Fe₂Sr₂BaN₄ in Immm, orthorhombic
functional: r²SCAN
heat of formation: -0.7 eV per atom

BaK₄As₂ in P-4m2, tetragonal
functional: GGA-PBE
heat of formation: -0.3 eV per atom

Eu3IF5 in P-6m2
functional: r2SCAN+rVV10
heat of formation: -3.7 eV per atom

Cr₂CdSe₃S in Imm2, orthorhombic
functional: r²SCAN
heat of formation: -0.9 eV per atom